DFT results

Formula, Space group, Case, measured, Method, Calculated widest gap near the Fermi level [eV], Calculated gap between filled and empty levels [eV]
ZnO, F-43m, -, band gap 3.27 eV (zinc blende), PW91, 0.833, 0.833
Bi₂CaO₄, Imma, "Sb-on-Bi substitution (4-fold site), substitution level 1/8", -, PBE+D3, 1.815, 1.815